DFT results

## amorphous SiO2 with 4.1 Si-CH3 per nm², intact adsorbed dicobalt hexacarbonyl tert-butylacetylene, coverage 0.69 per nm²
r²SCAN on r²SCAN+rVV10 geometries results
remark: one small patch, and a learned potential made the glass
ΔVL on adsorption with respect to the adsorbate-free substrate: 0.44 eV